DFT results

formula, symmetry, theory, remark, result
NbV2B4, Immm, r2SCAN meta-GGA, -, elastic stiffness constant C11 629 GPa; elastic stiffness constant C12 153 GPa; elastic stiffness constant C13 112 GPa; elastic stiffness constant C22 511 GPa; elastic stiffness constant C23 163 GPa; elastic stiffness constant C33 625 GPa
Sc2Mg2Co, I4/mmm, r2SCAN meta-GGA, "metallic, and in good metals electrons carry most of the heat", Pugh ratio (K/G) 1.39; longitudinal wave velocity 5.99 km/s; transverse wave speed c_T 3.63 km/s; mean sound velocity v_m 4.01 km/s; Debye temp. 438 K; theoretical minimum κ_L 0.99 W/mK
AgAs, P212121, r2SCAN meta-GGA, -, DOS at E_F 0.060 per eV per atom
Ba3As4O, P21/c, r²SCAN+rVV10, -, mean Bader effective charge Q_B of Ba 1.38 e; mean Bader effective charge Q_B of As -0.68 e; mean Bader effective charge Q_B of O -1.42 e
Ca3Mg2Ag, Cmmm, r2SCAN meta-GGA, -, formation energy -0.13 eV atom⁻¹
ScMgRh, Pnma, r2SCAN meta-GGA, -, formation energy -0.62 eV atom⁻¹
Hf3Fe4P4, Immm, r2SCAN meta-GGA, -, 5d orbital population per Hf atom (occupied states) 3.3; mean energy of the filled hafnium 5d states measured from the Fermi level -3.70 eV; 3d orbital population per Fe atom (occupied states) 6.8; mean energy of the filled iron 3d states measured from the Fermi level -2.76 eV; 3p orbital population per P atom (occupied states) 3.8; mean energy of the filled phosphorus 3p states measured from the Fermi level -5.26 eV
NaInSi2O6, C2/c, r2SCAN meta-GGA, -, elastic stiffness constant C44 52.2 GPa; elastic stiffness constant C55 44.5 GPa; elastic stiffness constant C66 71.7 GPa; elastic stiffness constant C15 13.2 GPa; elastic stiffness constant C25 7.5 GPa; elastic stiffness constant C35 14.9 GPa
LiCeSi2, Pnma, r2SCAN meta-GGA, -, DOS at E_F 0.41 per eV per atom
W3MoCr4, P4/mmm, r2SCAN meta-GGA, -, shear modulus 138 GPa; tensile modulus 355 GPa; Poisson's coefficient ν 0.29; ρ_calc 13 g/cm^3; bulk modulus B 278 GPa; universal elastic anisotropy (A_U) 0.25
BaPt2Sb2, C2/m, r2SCAN meta-GGA, -, V_zz(Ba) -2.91 ×10²¹ V/m²; EFG asymmetry parameter η at the Ba site 0.71; absolute value of the nuclear quadrupole coupling constant of barium 16.6 MHz; highest pure quadrupole resonance frequency of barium 8.97 MHz
K2CaCu2Cl6, C2/m, r²SCAN+rVV10, -, formation energy -1.79 eV atom⁻¹